DFT results

SrSnH6 [R-3m], temperature: 600, doping: 21 | DFT-r2SCAN | n-type PF_max (best axis, 600 K, τ = 10 fs): 7.1 μW/(cm K²) | inertial (conductivity) effective mass at 10²¹ holes/cm³ and 600 K: 1.01 mₑ | Nv*K* at 600 K for a hole density of 10²¹ cm⁻³: 8.6 | doping-optimized p-type power factor along the most favorable axis at 600 K for a 10 fs scattering time: 151.3 μW/(cm K²)